Simulation summary

rev-vdW-DF2 predicts that the reaction Rh(CH3)(CO)2* + H* → Rh(CO)2* + CH4* on Rh(100) (remark: the saddle is only one stage's, and another may be higher; DFT didn't follow the whole path) has a Rh-C distance in the transition state (breaking bond) of 2.17 Å, a C-H distance in the transition state (forming bond) of 1.66 Å, a magnitude of the transition state's imaginary frequency (rigid slab) of 722 cm-1, a net Bader charge on the adsorbate in the transition state of -0.23 e and a zero-point correction to the forward barrier of 0.03 eV.